Calculated properties

Calculations on the neutral Ru_Si defect in FeSi-type RuSi (supercell size: 32 atoms, chemical potential limit: Si-rich) with DFT-PBEsol yield a defect formation energy of 4.54 eV.